Crystal  Symmetry  System  Functional  Remark  Result
BaMg$_2$Cl$_6$  P$\bar{3}$1m  -  r²SCAN+rVV10  -  volume 26.8 Å³/atom
Ga$_{11}$RuSe$_{30}$  P1  -  r²SCAN+rVV10  -  formation energy -0.42 eV/atom
LiNi$_6$Si$_4$  P$\bar{6}$m2  (20$\bar{2}$1) surface  r2SCAN  on the NiSi side of (20−21), with the saddle 0.12 eV below the gas  barrier to splitting gaseous H2O in r2SCAN 0.00 eV
MgAgHg  I4mm  -  r2SCAN  -  bulk modulus 71 GPa